First-principles data

Crystal  System  Functional  Remark  Result
amorphous GaZnO_x (Ga/Zn = 2/1)  O atom (bonded to 1 Ga and 2 Zn; 2.01 Å from the defect) at interstitial H (charge -1; as a hydroxyl; nearest metals Ga at 2.5 Å, Zn at 2.6 Å, Ga at 2.7 Å, Zn at 2.7 Å and Zn at 2.9 Å)  DFT (r2SCAN)  such values missed their lab check; a learned potential made the glass; metals trap two of the electrons; includes a lasting rearrangement of the glass  oxygen-17 quadrupolar coupling C_Q 5.09 MHz; quadrupolar asymmetry parameter ηQ 0.69
unsupported (001) nanosheet comprising 6 cationic layers of orthorhombic Pca21-ZrO2  polar axis c, with 1 HCl taken up on each face per 27 Å² cell, faces named by its polarization as cut  r2SCAN+rVV10  not checked against measurements; the film left that phase as it relaxed, and what it became depends on the search; sensitive to the arrangement of H; the k-mesh can miss a band edge  P+ surface electron affinity 4.16 eV